Simulation summary

Within r2SCAN meta-GGA, CsBiF4 (space group #63) is found to have a CBM effective mass of 0.71 m_e.

Within r2SCAN meta-GGA, Ca2InVO6 (space group P21/c) is found to have an occupation n_5s per In atom of 0.5, a normalized first moment of the occupied In 5s projected density of states about the VBM of -5.23 eV, an occupation n_5p per In atom of 0.7, a normalized first moment of the occupied In 5p projected density of states about the VBM of -3.22 eV, an occupation n_3d per V atom of 2.8 and a normalized first moment of the occupied V 3d projected density of states about the VBM of -3.33 eV.

Within r2SCAN+rVV10, Nb2WSe2S4 (space group #8) is found to have a volume scaling exponent of the magnetic moment of 0.73 and a K of 39.6 GPa.

Within r2SCAN meta-GGA, Sr2Ag4In5 (space group #71) is found to have an ω_p of 4.78 eV, a Fermi velocity v_F (rms) of 7.64 ×10⁵ m/s, a bulk resistivity × electron mean free path of 17.5 ×10⁻¹⁶ Ω m², a ħω_p,min of 4.41 eV, a maximum plasma frequency of 5.09 eV and a product of resistivity and electron mean free path along the most favourable axis of 16.4 ×10⁻¹⁶ Ω m².

double perovskite LiSr2ReO6 (space group #225) was studied in HSE06 hybrid DFT, where its calculated bandgap equals 3.1 eV.

Within r2SCAN+rVV10, Sr2HgI4 (space group #166) is found to have an electron DOS effective mass of 2.9 m_e, an effective density of states in the conduction band at 300 K of 1.2e+20 cm⁻³, a spacing of the two lowest CBs of 0.12 eV, a hole effective mass m_p* of 4.2 m_e, a m_dh* of 3.3 m_e and a N_v at 300 K of 1.5e+20 cm⁻³.

Within r2SCAN meta-GGA, CuBeCr4S8 (space group #216) is found to have an EFG V_zz (Cu) of 0.00 ×10²¹ V/m², an EFG V_zz (Be) of 0.00 ×10²¹ V/m², an EFG V_zz (Cr) of -0.47 ×10²¹ V/m², an EFG asymmetry parameter η at the Cr site of 0.00, a magnitude of C_Q(Cr) of 1.70 MHz and a position of the highest-frequency peak in the chromium NQR spectrum of 0.852 MHz.

AuSnAsTe3 (space group #11) was studied in HSE06 hybrid DFT, where its calculated bandgap equals 0.6 eV.

HfZrCTe (space group P-6m2) was studied in r2SCAN meta-GGA, where its occupation n_5d per Hf atom equals 3.0, its occupation n_4d per Zr atom equals 3.0, its occupation n_2p per C atom equals 3.3, its normalized first moment of the occupied C 2p projected density of states about E_F equals -3.63 eV, its occupation n_5s per Te atom equals 1.6 and its normalized first moment of the occupied Te 5s projected density of states about E_F equals -12.65 eV.

C10H16Cl4N6Pd (space group #2) was studied in r2SCAN + spin-orbit coupling, where its spin-splitting energy ΔE (VB) equals 0.00 meV, its α (VB spin splitting) equals 0.00 eV Å, its SOC-induced conduction-band spin splitting equals 0.00 meV and its spin-splitting strength α in the conduction band equals 0.00 eV Å.

V3Rh (space group #63) was studied in r2SCAN meta-GGA, where its volume-normalized absorption cross section of a small nanosphere in water (400–700 nm) equals 9.9 μm²/μm³ and its volume-normalized absorption cross section of a small nanosphere in water (700–1350 nm) equals 2.5 μm²/μm³.

CaCu2As2 (space group #139) was studied in r2SCAN meta-GGA, where its mean atomic volume equals 18 Å³/atom.

Within r2SCAN+U, Rb3KFe2O8 (space group #164) is found to have a splitting between the top valence band and the next same-spin band of 0.00 eV.

Within r2SCAN meta-GGA, V4NiRh4 (space group #139) is found to have a volume scaling exponent of the magnetic moment of 12.6 and a K of 215 GPa.

TaIrB (space group Pmma) was studied in r2SCAN meta-GGA, where its bandgap calculated with spin–orbit coupling (SOC) equals 0.00 eV.

Within r2SCAN meta-GGA, Pd4Ga3 (space group R-3) is found to have a volume-normalized absorption cross section of a small nanosphere in water (400–700 nm) of 19 μm²/μm³ and a volume-normalized absorption cross section of a small nanosphere in water (700–1350 nm) of 4.2 μm²/μm³.

C13H10ClNO (space group #4) was studied in r2SCAN+rVV10, where its mean atomic volume equals 10 Å³/atom.

Within r2SCAN meta-GGA, Al8O5(BO4)(BO3)3 (space group #12) is found to have a CBM effective mass of 0.63 m_e.

AgInGeO4 (space group #82) was studied in HSE06 hybrid DFT, where its calculated bandgap equals 2.3 eV.

LaIr2In7 (space group #139) was studied in r2SCAN meta-GGA, where its N(E_F) including spin-orbit coupling equals 0.52 per eV per atom.

Within HSE06 hybrid DFT, NaBi2ScO6 (space group #146) is found to have a calculated smallest direct gap of 1.78 eV, a bandgap calculated with spin–orbit coupling (SOC) of 1.70 eV and a calculated lowest direct energy gap with spin–orbit effects of 1.73 eV.

MnCrN2 (space group #194) was studied in r2SCAN meta-GGA, where its magnitude of C_Q(Cr) equals 4.61 MHz, its position of the highest-frequency peak in the chromium NQR spectrum equals 2.49 MHz, its EFG V_zz (N) equals -0.25 ×10²¹ V/m², its EFG asymmetry parameter η at the N site equals 0.08, its magnitude of C_Q(N) equals 0.122 MHz and its position of the highest-frequency peak in the nitrogen NQR spectrum equals 0.094 MHz.

Pd3Ag2Au6 (space group #12) was studied in r2SCAN meta-GGA, where its unscreened free-carrier plasma energy ħω_p equals 5.81 eV, its minimum principal-axis bare plasma energy ħω_p,min equals 5.09 eV, its negative of the ratio of the real to the imaginary part of the permittivity at 633 nm equals 0.51, its percentage of solar radiation absorbed by an opaque slab equals 33 %, its T_vis of a 10 nm film equals 32 % and its hyperbolic bandwidth equals 0.00 eV.

Within r2SCAN meta-GGA, Tb3NiSi2 (space group #62) is found to have a minimum Ni–Si interatomic distance of 2.44 Å and a minimum Tb–Ni interatomic distance of 2.81 Å.

CsNaTiTe3 (space group #15) was studied in r2SCAN+rVV10, where its mean atomic volume equals 37 Å³/atom.

Within r2SCAN+U, Pb2CeFeO6 (space group #146) is found to have a hole eff. mass (ab plane) of 3.3 m_e.

Ba3Ni4In4 (space group #217) was studied in r2SCAN meta-GGA, where its wavelength of the dip in reflectivity equals 410 nm and its R at the reflectance dip equals 41 %.

Within r2SCAN+U, Mg2FeTaO6 (space group #146) is found to have a shear modulus μ of 90.3 GPa, a Young modulus of 232 GPa, a Poisson's ratio of 0.28, a D_calc of 5.98 g/cc, a K of 179 GPa and a universal anisotropy factor A_U of 0.18.

C7H8OS2 (space group #29) was studied in r2SCAN+rVV10, where its mean atomic volume equals 10 Å³/atom.

Within r2SCAN shifted to the HSE06 gap, Pb2CrO5 (space group #12) is found to have a static refractive index n(0) of 2.28, a high-frequency dielectric constant of 5.19, a refractive index at 589 nm of 2.41, a zero-frequency electronic birefringence Δn(0) of 0.100, a birefringence at 589 nm of 0.133 and a V-number of 11. Experiment gives Pb2CrO5 (C2/m) a refractive index of 2.38 (phoenicochroite, single crystal, at 589 nm, middle principal value).

Rh5ZnAl4 (space group #123) was studied in r2SCAN meta-GGA, where its intensity reflection coefficient at 450 nm equals 47 %, its intensity reflection coefficient at 550 nm equals 48 %, its intensity reflection coefficient at 633 nm equals 50 % and its intensity reflection coefficient at 650 nm equals 51 %.

Within r2SCAN meta-GGA, LaCu3Ga2 (space group #194) is found to have a magnitude of C_Q(Ga) of 0.918 MHz and a position of the highest-frequency peak in the gallium NQR spectrum of 0.459 MHz.